Computed values

At the r²SCAN level, ordered LaIn$_{0.5}$Al$_{0.5}$ in P4/mmm shows an enthalpy of formation of -0.5 eV/atom.
According to LAK, LaAl$_{4}$AgS$_{8}$ in R3m (remark: doubtful: it includes the strain energy of another functional's geometry) has an enthalpy of formation of -1.3 eV/atom.